Mg4Rh2GaAl [P-6m2] / r2SCAN / elastic stiffness C11 161 GPa / elastic stiffness C12 87.3 GPa / elastic stiffness C13 59.5 GPa / elastic stiffness C33 99.6 GPa / elastic stiffness C44 38.9 GPa